CoGa5 (I4/mcm), neutral Co vacancy, 24-atom cell, Co-rich by PET-OMat-S (machine-learned potential) → defect formation enthalpy ΔH$_f$ 1.62 eV
HfIr$_6$Si$_4$ (P$\bar{6}$m2, no. 187), neutral Hf-on-Ir antisite (Hf$_\text{Ir}$) (12-fold site), 33-atom cell, from the pure elements by DFT-HSE06 (remark: doubtful: it includes the strain energy of another functional's geometry) → defect formation enthalpy ΔH$_f$ 2.07 eV